Computed values

## BeZn$_{3}$Se$_{4}$ (space group I-42m, tetragonal), temperature: 300, grain: 20
DFT (r2SCAN) results
lattice thermal conductivity in its best direction at 300 K by the Boltzmann equation in r2SCAN: 15.41 W/(m K)
mean lattice thermal conductivity with one isotope of each element at 300 K by the Boltzmann equation in r2SCAN: 16.16 W/(m K)
share of the heat-carrying phonons' scattering that is by four-phonon collisions at 300 K by the Boltzmann equation in r2SCAN: 13.2 %
free path beyond which half of the heat is carried at 300 K by the Boltzmann equation in r2SCAN: 158.0 nm
lattice thermal conductivity along a at 300 K by the Boltzmann equation in r2SCAN: 15.41 W/(m K)
lattice thermal conductivity along b at 300 K by the Boltzmann equation in r2SCAN: 15.41 W/(m K)

## fergusonite LuNbO4 (space group C2/c)
DFT (r2SCAN) results
lattice thermal conductivity in its best direction at 300 K by the Boltzmann equation in r2SCAN: 5.52 W/(m K)
rise in the lattice thermal conductivity in r2SCAN at 300 K with one isotope of each element: 0.04 %

## BeCdSe$_{2}$ (space group I-42d, tetragonal), temperature: 300
r2SCAN+rVV10 results
lattice thermal conductivity in its best direction at 300 K by the Boltzmann equation in r2SCAN: 7.82 W/(m K)
mean lattice thermal conductivity with one isotope of each element at 300 K by the Boltzmann equation in r2SCAN: 7.53 W/(m K)
share of the heat-carrying phonons' scattering that is by four-phonon collisions at 300 K by the Boltzmann equation in r2SCAN: 12.1 %
free path beyond which half of the heat is carried at 300 K by the Boltzmann equation in r2SCAN: 159.6 nm
lattice thermal conductivity along a at 300 K by the Boltzmann equation in r2SCAN: 7.82 W/(m K)
lattice thermal conductivity along b at 300 K by the Boltzmann equation in r2SCAN: 7.82 W/(m K)

## Cu2BeGeS4 (space group I-4), temperature: 300
DFT (r2SCAN) results
lattice thermal conductivity in its best direction at 300 K by the Boltzmann equation in r2SCAN: 8.27 W/(m K)
mean lattice thermal conductivity with one isotope of each element at 300 K by the Boltzmann equation in r2SCAN: 8.33 W/(m K)
share of the heat-carrying phonons' scattering that is by four-phonon collisions at 300 K by the Boltzmann equation in r2SCAN: 10.5 %
free path beyond which half of the heat is carried at 300 K by the Boltzmann equation in r2SCAN: 158.7 nm
lattice thermal conductivity along a at 300 K by the Boltzmann equation in r2SCAN: 8.27 W/(m K)
lattice thermal conductivity along b at 300 K by the Boltzmann equation in r2SCAN: 8.27 W/(m K)

## MoZr$_{3}$N$_{6}$ (space group Cmc2$_{1}$, orthorhombic)
DFT (r2SCAN) results
lattice thermal conductivity in its best direction at 300 K by the Boltzmann equation in r2SCAN: 7.83 W/(m K)

## ZnHg$_{2}$S$_{3}$ (space group Cmc2$_{1}$, orthorhombic)
DFT (r2SCAN) results
lattice thermal conductivity in its best direction at 300 K by the Boltzmann equation in r2SCAN: 1.02 W/(m K)

## Ti$_{3}$PbO$_{7}$ (space group P2$_{1}$/m, monoclinic)
DFT (r2SCAN) results
lattice thermal conductivity in its best direction at 300 K by the Boltzmann equation in r2SCAN: 4.14 W/(m K)

## zinc-blende GeSi (space group F-43m, cubic)
r2SCAN+rVV10 results
lattice thermal conductivity in its best direction at 300 K by the Boltzmann equation in r2SCAN: 135.95 W/(m K)
rise in the lattice thermal conductivity in r2SCAN with dispersion forces at 300 K with one isotope of each element: 49.2 %